{"compound": "hexagonal CuGa₂Ti₆", "space_group": "P-62m", "method": "PET-MAD-S 1.6 (machine-learned potential)", "formation energy [eV per atom]": -0.30}